triclinic Ag₃PO₄ (silver phosphate) (space group P1̄, No. 2), substitutional Co impurity at the Ag site (4-fold site), site fraction 1/12
functional: DFT-r2SCAN
remark: doubtful: the moment doesn't fit the electron count, so bands are partly filled on this k-mesh
net spin moment of the cell: 2.582 μB
largest spin moment on one atom: 2.384 μB

trigonal Al₆PAs₃Sb₂ (space group P3m1, No. 156), neutral vacant Al site (site 6 of 6), supercell size: 48 atoms
functional: DFT-r2SCAN
remark: doubtful
net spin moment of the cell: 0.116 μB
largest spin moment on one atom: 0.012 μB

scheelite-type calcium molybdate, substitutional Sc impurity at the Ca site, site fraction 1/8
functional: SOGGA
net spin moment of the cell: 1.001 μB
largest spin moment on one atom: 0.289 μB

K6CuSi2O8 (space group P-1), P substituting for O (site 4 of 4), 1 in 16
functional: DFT-r2SCAN
remark: doubtful: two programs disagree under PBEsol
net spin moment of the cell: 3 μB